Calculated properties

We ran rev-vdW-DF2 on Zr2TaS2Se4 (P3m1) and found that its D(E) averaged from about 0.2 eV below to about 0.2 eV above E_F is 0.410 states/eV per atom.
We ran SevenNet-l3i5 (machine-learned potential) on Co4TaTi3 (P4/mmm) and found that its C44 is 19.03 GPa, its ν (Hill average) is 0.442, its polycrystalline longitudinal elastic wave velocity v_l is 4.833 km/s, its S-wave velocity of the polycrystalline material is 1.564 km/s and its Debye temperature (elastic) is 223.1 K.